DFT results

crystal  system  functional  remark  hafnium 4f7/2 core-electron binding energy shift (ΔCEBE) from the same level in the substrate [eV]  Hf 4f7/2 initial-state shift vs. the substrate line [eV]  core-hole screening contribution to the Hf 4f7/2 BE shift relative to the substrate signal [eV]
hydroxylated m-HfO₂(-111) with terminal and bridging OH coverages of 2.3 and 2.3 nm⁻²  Hf atom (bonded to 4 O, and to 2 O of the surface) of intact adsorbed Hf(OMe)4, coverage 0.76 per nm²  r²SCAN ΔSCF on r²SCAN+rVV10 geometries  its lab check passed, but had no case like this; a bond of the surface opens; less sure for a transition metal in a compound  0.11  -0.25  0.36